First-principles data

* Y3AlC3 (space group Pmma): r2SCAN+D4 bulk modulus B 89 GPa
* ScAgIn (space group P-62m): r2SCAN meta-GGA ρ 6.96 g/cm^3, energy relative to competing phases 78 meV atom⁻¹, cohesive energy of the solid 3.43 eV/atom, electronic density of states at the Fermi level N(E_F) 0.56 per eV per atom
* Cu5Sn7(101) surface (space group I4mm): BEEF-vdW, on RPBE's structures H adsorption energy (BEEF-vdW) 0.23 eV
* NbMo31O48 (space group R3): r2SCAN+U largest local moment 1.70 μB, μ_0M_s 0.01 T, magnitude of the spin polarisation P at the Fermi energy 100 %
* Ga2Te3 (space group Cc): r2SCAN+rVV10 ρ 5.52 g/cm^3, energy relative to competing phases -3 meV atom⁻¹, cohesive energy of the solid 3.08 eV/atom; vs experiment: Ga2Te3 (F-43m): cohesive energy = 3.04 eV per atom (heats of formation); Ga2Te3 (zinc blende, F-43m): density = 5.57 g/cm³
* La3Zn4Ga4(107) surface (space group Immm): r2SCAN meta-GGA surface energy σ 1.06 J m-2
* CaCu6O8 (space group Fm-3m): r2SCAN meta-GGA V/N 12.8 A^3/atom
* Cd8Zn3TcTe12 (space group P1): r2SCAN+rVV10 G-modulus 15 GPa, tensile modulus 40 GPa
* TlBaVO4 (space group Pnma): HSE06 hybrid DFT calculated E_gap 4.63 eV
* Cu2HgSnTeSe3 (space group Cm): r2SCAN+rVV10 magnetic moment 0.00 μ_B/atom
* Y5In2O2 (space group Imma): r2SCAN+rVV10 formation energy from the elements -1.71 eV/atom
* weberite-type La3TaO7 (space group Cmcm), Hf on Ta's site: the study of a defect in DD-RSH-CAM (with r2SCAN's lattice and size correction) E_C − E_D (DD-RSH-CAM) 4.51 eV, acceptor charge transition level (CTL) of the defect above E_V in DD-RSH-CAM 1.87 eV, distance of the deepest charge transition level from the closer band edge, calculated with DD-RSH-CAM 1.87 eV
* NdScSn (space group I4/mmm): r2SCAN meta-GGA bulk modulus B 64 GPa
* K2ZnGeO4 (space group Pca21): an optimally tuned hybrid (PBE-based, with a spin-orbit correction) calculated energy difference ΔE_g between the smallest direct and fundamental band gaps using the optimally tuned (OT) hybrid 0.03 eV
* L11 AgSbTe2(01-12) surface: GGA-PBEsol surface energy σ 0.35 J m-2
* BiTh2N2 (space group I4/mmm): r2SCAN meta-GGA bulk modulus B 74 GPa